DFT results

- WSnSe4 [Cm, monoclinic]: optB88-vdW D(E) averaged from about 0.2 eV below to about 0.2 eV above EF 0.398 states/eV per atom
- BaSrSc4O8 [P-31m, trigonal]: DFT (PBEsol) G_Hill 11.74 GPa, E_VRH 33.67 GPa, second-order elastic constant C11 113.6 GPa, second-order elastic constant C12 110.6 GPa, second-order elastic constant C13 55.46 GPa